First-principles data

Calculations on NiPt5 in Cmmm with r2SCAN yield a density of 19.46 g/cm³, an energy above competing phases of -3 meV/atom, a cohesive energy of 5.58 eV/atom and a states at Fermi level of 1.03 per eV per atom.

Calculations on Zr32C31 in Pm-3m with r2SCAN yield a density of 6.53 g/cm³, an energy above competing phases of 0 meV/atom, a cohesive energy of 7.64 eV/atom and a states at Fermi level of 0.14 per eV per atom.

With r2SCAN, we obtain for orthorhombic ThRh5P2 in Immm, No. 71 a density of 10.80 g/cm³, an energy above competing phases of 20 meV/atom, a cohesive energy of 5.97 eV/atom and a states at Fermi level of 0.41 per eV per atom.

With r2SCAN, we obtain for orthorhombic Sr4Nb3O10 in Pbca, No. 61 a density of 5.62 g/cm³, an energy above competing phases of 10 meV/atom, a cohesive energy of 6.31 eV/atom and a states at Fermi level of 0.28 per eV per atom.